With PBEsol, we obtain for Te substituting for Sb in Sr2ZnSb2 (Ibam) (1 in 12) (remark: doubtful: it relaxed to a cell whose proportions differ from the given one's by over 8%) a substitution energy of -0.62 eV.

With LDA, we obtain for Zr substituting for Ca in CaRhGe3 (I4mm) (1 in 5) (remark: doubtful: it includes the strain energy of another functional's geometry) a substitution energy of 0.99 eV.

Calculations on Zr substituting for Ag in hcp Ag (P63/mmc) (1 in 36) with PBEsol (remark: doubtful) yield a substitution energy of 0.10 eV.

Calculations on the Ge_Te defect in trigonal PtTe2 (platinum ditelluride) (P-3m1) (site fraction 1/18) with SCAN+rVV10 (remark: doubtful: it includes the strain energy of another functional's geometry) yield a substitution energy of 0.24 eV.

With HSE06, we obtain for the Pb_Cu defect (site 1 of 2) in luzonite Cu3AsS4 (site fraction 1/15) (remark: doubtful: it includes the strain energy of another functional's geometry) a substitution energy of 1.56 eV.

With SevenNet-0 (machine-learned potential), we obtain for the Ga_B defect (7-fold site) in hexagonal FeB4 (iron tetraboride) (P63/mmc) (site fraction 1/32) a substitution energy of 2.04 eV.

Calculations on the Sc_Ti defect (site 1 of 3) in monoclinic Ti5Ge (C2/m) (site fraction 1/30) with optB88-vdW (remark: doubtful: it includes the strain energy of another functional's geometry) yield a substitution energy of -0.04 eV.

Calculations on the Cl_Se defect in tetragonal Zn2SeTe (P-4m2) (site fraction 1/8) with MACE-MPA-0+D3(BJ) (machine-learned potential) yield a substitution energy of 0.00 eV.

Calculations on the Sn_In defect (site 1 of 3) in tetragonal PdIn6 (P4/mmm) (site fraction 1/24) with r2SCAN+SOC (remark: doubtful: it includes the strain energy of another functional's geometry) yield a substitution energy of 0.31 eV.

Calculations on the N_O defect (site 1 of 2) in tetragonal ScGe2TaO8 (I-4m2) (site fraction 1/32) with PBEsol yield a substitution energy of 4.91 eV.

With optB88-vdW, we obtain for the Pt_Ir defect (site 1 of 2) in orthorhombic Ir2Si (Pnma) (site fraction 1/16) (remark: doubtful: it includes the strain energy of another functional's geometry) a substitution energy of -0.02 eV.

Calculations on the Si_Sb defect in orthorhombic GaAlSb2 (C222) (site fraction 1/16) with PBEsol yield a substitution energy of 0.42 eV.